First-principles data

RhBO3 (R-3c), (10-14) surface | r²SCAN+rVV10 | ionization potential (IP) 6.3 eV
trigonal Ti2TcO6 (No. 162) | r²SCAN | average volume per atom 10 Å^3/atom